Computed values

TiTa₂Rh₃ in Cmmm, orthorhombic by r²SCAN -> volume per atom 15.3 A^3/atom
PbCoBr₄ in Cmcm, orthorhombic by r2SCAN+U+rVV10 -> volume per atom 32.4 A^3/atom
LaPd₂Sn₂ in P2₁/m, monoclinic by r²SCAN -> number of electrons in occupied 5s states per Sn atom 1.4, centroid of the occupied Sn 5s PDOS (E_F = 0) -7.66 eV, number of electrons in occupied 5p states per Sn atom 2.7, centroid of the occupied Sn 5p PDOS (E_F = 0) -2.85 eV
NbIrPd in Cmcm, orthorhombic by r²SCAN -> interband part of Im ε(ω) at a photon energy of 3 eV 31, interband part of Im ε(ω) at a photon energy of 5 eV 12
KTaV₂O₈ in Pnma, orthorhombic by r2SCAN shifted to the HSE06 gap -> n_∞ 2.00, high-frequency dielectric constant 4.01, refractive index at 589 nm 2.07, static electronic birefringence 0.039, birefringence at 589 nm 0.036, V-number 21
ZrCuAgZn in F-43m by r²SCAN -> number of electrons in occupied 4d states per Zr atom 3.7, centroid of the occupied Zr 4d PDOS (E_F = 0) -2.02 eV, number of electrons in occupied 3d states per Cu atom 9.7, centroid of the occupied Cu 3d PDOS (E_F = 0) -3.04 eV, number of electrons in occupied 4d states per Ag atom 9.8, centroid of the occupied Ag 4d PDOS (E_F = 0) -5.11 eV
CuZnAl in Pnma, orthorhombic by r²SCAN -> colour parameter L* 83, a* 6, color parameter b* 3, CIE 1976 a,b chroma 7
TiNbInC in P-6m2, hexagonal by r²SCAN (remark: metallic, and in good metals electrons carry most of the heat) -> Pugh's ratio B/G 1.55, longitudinal sound velocity 6.35 km/s, v_t 3.74 km/s, v_m 4.14 km/s, Debye characteristic temperature 497 K, minimum lattice thermal conductivity 1.2 W/m-K
Sc₄GeSe₂ in Cmcm, orthorhombic by r²SCAN -> product of resistivity and electron mean free path along the least favourable axis 42.1 ×10⁻¹⁶ Ω m², spin polarization of the current 8 %
LiInUBr₆ in P-31c, trigonal by HSE06 -> calculated direct gap E_g^dir 2.26 eV
CsInP₂O₇ (cesium indium diphosphate) in P2₁/c, monoclinic by r²SCAN -> E_f -2.39 eV/atom
Sm₄Fe₃B₆ in C2/m, monoclinic by r²SCAN -> elastic modulus c11 268 GPa, elastic modulus c12 38.5 GPa, elastic modulus c13 34.5 GPa, elastic modulus c22 268 GPa, elastic modulus c23 26.6 GPa, elastic modulus c33 159 GPa
CsCo₂P₂ in I4/mmm, tetragonal by r²SCAN -> V_zz(Cs) -12.0 ×10²¹ V/m², electric field gradient asymmetry η at the cesium nucleus 0.00, magnitude of the Cs quadrupole coupling constant 0.993 MHz, highest Cs NQR frequency 0.213 MHz, V_zz(Co) -1.93 ×10²¹ V/m², electric field gradient asymmetry η at the cobalt nucleus 0.00
MgCo2Si in P4/mmm by r²SCAN -> interband part of Im ε(ω) at a photon energy of 0.5 eV 15, interband part of Im ε(ω) at a photon energy of 0.75 eV 21, interband part of Im ε(ω) at a photon energy of 1 eV 26, interband part of Im ε(ω) at a photon energy of 1.25 eV 29, interband part of Im ε(ω) at a photon energy of 1.5 eV 26, interband part of Im ε(ω) at a photon energy of 2 eV 22
In₁₂Ga₄Ir₂O₁₅ in Pnn2, orthorhombic by HSE06 -> calculated direct gap E_g^dir 2.41 eV, calculated SOC-corrected band gap 2.38 eV, calculated direct band gap with SOC 2.38 eV
Hf2MnGa6 in C2/m by r²SCAN -> magnitude of the Mn quadrupole coupling constant 19.4 MHz, highest Mn NQR frequency 5.72 MHz